DFT results

When Cu2(OH)F3 (Pc) is calculated with r2SCANh, the total magnetic moment per atom is 0.00 μ_B/atom.
When VF3 (vanadium fluoride) (Fd-3m, #227) is calculated with a test of r2SCAN's magnetic order (no splitting calculated), the average altermagnetic spin splitting (HSE06) is 0.000 eV.
We ran HSE06 on B2 KCl (Pm-3m) and found that its theoretical band gap is 6.37 eV. Experiment gives KCl (Fm-3m) a band gap of 8.4 eV (direct).
When PrPt6B2 (praseodymium platinum boride) (P6/mmm, #191) is calculated with r2SCAN, the mean atomic volume is 16.1 Å3/atom.
We ran r2SCAN on Ti2FeCo6Ge3 (titanium iron cobalt germanide) (Immm, #71) and found that its ΔE_f is -0.39 eV/atom.
We ran r2SCAN+rVV10 on La3TiAu2Bi3 intermetallic (P63/mcm, #193) and found that its total magnetic moment per atom is 0.00 μ_B/atom.
When LiFeF4 (Immm) is calculated with r2SCAN+U, the mean atomic volume is 12.7 Å3/atom.
We ran r2SCAN+rVV10 on CsMoI4 (cesium molybdenum iodide) (R3m, #160) and found that its mean atomic volume is 42.0 Å3/atom.
When GdAlF6 (R-3) is calculated with r2SCAN+rVV10, the mean atomic volume is 13.3 Å3/atom.
When Li3AuS2 (lithium gold sulfide) (Ibam, #72) is calculated with HSE06+D3, the ΔE_f is -1.18 eV/atom.
When Cu2FeCrO4 (copper iron chromium oxide) (R-3m, #166) is calculated with r2SCAN+U, the rigidity modulus is 59 GPa and the Young's modulus is 157 GPa.
We ran r2SCAN on perovskite NaZnF3 and found that its ρ_calc is 4.18 g/cm³, its energy above the convex hull of competing phases is -28 meV per atom and its cohesive energy E_c is 3.81 eV/atom.
When K2LiInSb2 (potassium lithium indium antimonide) (Ibam, #72) is calculated with PBE, the total magnetic moment per atom is 0.00 μ_B/atom.
When SnS2 (tin sulfide) (I-42d, #122) is calculated with r2SCAN+rVV10, the ρ_calc is 3.74 g/cm³ and the cohesive energy E_c is 3.59 eV/atom. As measured, SnS2 (P-3m1) has a cohesive energy of 3.49 eV per atom (heats of formation). As measured, SnS2 (α) has a density of 4.5 g/cm³.
We ran r2SCAN+rVV10 on Ca2RuO3Cl (Pmc21, #26) and found that its mean atomic volume is 14.1 Å3/atom.
When Li2Mn2Tl13O3 (lithium manganese thallium oxide) (C2/m, #12) is calculated with r2SCAN, the total magnetic moment per atom is 0.00 μ_B/atom.